DFT results

With DFT-PBEsol, we obtain for tetragonal ordered Zr₀.₅Ti₀.₅O₂ in P4̄2₁m, no. 113 a lattice parameter a of 4.722 Å, a c of 6.199 Å, a ρ of 4.879 g/cm^3, a mean nearest-neighbour distance of 1.971 Å, a shortest Ti nearest-neighbour distance of 1.940 Å and a longest Ti bond length in the first coordination shell of 2.011 Å. As measured, Zr0.5Ti0.5O2 (orthorhombic, Pbcn) has a density of 5.15 g/cm³ (theoretical density from unit cell).

Calculations on trigonal ZnHg₂SSe₂ in P3m1, no. 156 with PET-OMat-S (machine-learned potential) yield a lowest Γ-point phonon frequency excluding acoustic modes (imaginary reported as negative) of -104.5 cm-1.